[HSE06+D3(BJ)] AlGaTe2 (Cm): hole effective mass (harmonic mean over directions) = 0.260 m_e, arithmetic mean of the Voigt and Reuss shear moduli = 20.59 GPa, E_VRH = 50.77 GPa, ω_max(Γ) of the simulation cell = 397.4 cm-1, mixing energy relative to GaTe and AlTe in the R3̄m structure = -12.45 meV/atom, νH = 0.233